Calculated properties

near-interfacial C_i defect in the SiO2-on-4H-SiC(1-100) structure, 1.2 Å deep in a-SiO2 from interface 2, 1 C + 3 Si bonded in charge state +2, 4 Si bonded in charge state -2
functional: r²SCAN
remark: one site in one model; includes a wider rearrangement of the stack; its rebonding leaves an atom further out short of a bond; the defect moves or rebonds away from this site; not converged with the cell's size; its depth differs with its charge; the same calculation in HSE06 missed its lab check
effective U for charge state +1: 1.10 eV